DFT results

Cu₂HfI₆(110) surface (space group P-1, triclinic) | r2SCAN+rVV10 | valence band maximum below the vacuum level: 5.91 eV
Mn₂Co₁₂Ir₁₂B(0001) surface (space group P3, trigonal) | r2SCAN | surface energy per unit area: 2.09 J/m2
La₃CSb(011) surface (space group Pnma, orthorhombic) | r2SCAN | surface energy per unit area: 0.78 J/m2
AsS₃ (space group P321, trigonal) | G0W0 with spin-orbit coupling | calculated bandgap: 3.38 eV